First-principles data

## ferroelectric NbLiO3 (R3c, No. 161), manganese-for-lithium substitution
DD-RSH-CAM results
remark: less sure for a partly filled d or f shell; an unsure finite-size correction; a charge may not be stable; the carriers may be the host's own; this method missed its lab check
charge-state transition level (6+/5+) referenced to the VBM: 1.28 eV
charge-state transition level (6+/5+) under the CBM: 4.91 eV

## single interstitial Cr atom in a-Si3N4, mean over cells' lowest sites
HSE06 on r²SCAN geometries results
remark: not checked against measurements; a learned potential made the glass; the guest binds to a flaw of the glass in some cells
charge-state transition level (3+/2+) referenced to the VBM: 0.73 eV
charge-state transition level (2+/0) referenced to the VBM: 2.06 eV